Computed values

NiAl, thin film exposing the (11-20) face, thickness ≈ 8 Å, indexed as {110} in the underlying cubic cell by PBE → density of states within about 0.2 eV of the Fermi level 0.590 states/eV per atom
Cu3Si, thin film exposing the (100) face, ≈7-Å-thick layer by PBEsol → density of states within about 0.2 eV of the Fermi level 0.261 states/eV per atom
WAs2 [C2/m], (100)-oriented surface, 15.8 Å thick film by PBEsol → density of states within about 0.2 eV of the Fermi level 0.562 states/eV per atom
LiMg2Pt [Fm-3m], (110)-oriented surface, 9.0 Å thick film by PBEsol → density of states within about 0.2 eV of the Fermi level 0.425 states/eV per atom
MgLiSn [F-43m] by PBE → density of states within about 0.2 eV of the Fermi level 0.428 states/eV per atom, mean Fermi velocity 8.398 10⁵ m/s
NbSe2 [P6_3/mmc], ultrathin sheet, 4L by PBE → density of states within about 0.2 eV of the Fermi level 0.862 states/eV per atom
RuVO4 [Cmmm] by optB88-vdW → density of states within about 0.2 eV of the Fermi level 0.565 states/eV per atom
CoAl, thin film exposing the (001) face, thickness ≈ 12 Å, indices referred to the ordered cell by r2SCAN → density of states within about 0.2 eV of the Fermi level 0.520 states/eV per atom, spin polarisation near the Fermi level -19.12 %, largest spin moment on one atom 1.452 μB
rock-salt HfN [Fm-3m], (001)-oriented surface, 18.0 Å thick film by r2SCAN → density of states within about 0.2 eV of the Fermi level 0.284 states/eV per atom
ZrTiSi4 [Amm2], (010)-oriented surface, 5.4 Å thick film by PBEsol → density of states within about 0.2 eV of the Fermi level 0.810 states/eV per atom
WMoGe2Si2 [Cmmm], (100)-oriented surface, 7.0 Å thick film by r2SCAN → density of states within about 0.2 eV of the Fermi level 0.606 states/eV per atom
WMo [Cmmm], (010)-oriented surface, 9.0 Å thick film by LDA (remark: doubtful) → density of states within about 0.2 eV of the Fermi level 0.890 states/eV per atom
AgCuZn3 [P3m1] by LDA → density of states within about 0.2 eV of the Fermi level 0.341 states/eV per atom
PdPt2Co3O6 [C2/m], (010)-oriented surface, 8.4 Å thick film by PBEsol → density of states within about 0.2 eV of the Fermi level 0.517 states/eV per atom, spin polarisation near the Fermi level -20.70 %, largest spin moment on one atom 1.481 μB
W3Re [Immm], (010)-oriented surface, 4.4 Å thick film by PBEsol → density of states within about 0.2 eV of the Fermi level 0.852 states/eV per atom
FeCoTe2 [Imm2], (100) surface, 9.8 Å film by PBEsol → density of states within about 0.2 eV of the Fermi level 0.857 states/eV per atom, spin polarisation near the Fermi level -17.38 %, largest spin moment on one atom 1.890 μB
FeB-type LaSi by LDA → density of states within about 0.2 eV of the Fermi level 0.894 states/eV per atom
TiPtSi2, (010) film, about 9 Å thick (on the ordered crystal's own axes), with Al for the outermost Si by PBE → density of states within about 0.2 eV of the Fermi level 0.600 states/eV per atom
MnSb4 [C2/m], (110)-oriented surface, 11.8 Å thick film by PBE → density of states within about 0.2 eV of the Fermi level 0.539 states/eV per atom, spin polarisation near the Fermi level 0.03 %, largest spin moment on one atom 3.415 μB
TiW2 [Fmmm], (100)-oriented surface, 7.8 Å thick film by r2SCAN → density of states within about 0.2 eV of the Fermi level 0.813 states/eV per atom
2H-TaS2 [P63/mmc], sheet, 2 layers by AM05 → density of states within about 0.2 eV of the Fermi level 0.732 states/eV per atom
Zr3Ru3VSi2 [P-62m], (10-10)-oriented surface, 11.5 Å thick film by PBE → density of states within about 0.2 eV of the Fermi level 0.883 states/eV per atom
CoNiAl2 [P4/mmm], (110)-oriented surface, 8.0 Å thick film by r2SCAN (remark: doubtful) → density of states within about 0.2 eV of the Fermi level 0.608 states/eV per atom
Ta3Ti [Fm-3m], (110)-oriented surface, 4.7 Å thick film by optB88-vdW → density of states within about 0.2 eV of the Fermi level 1.284 states/eV per atom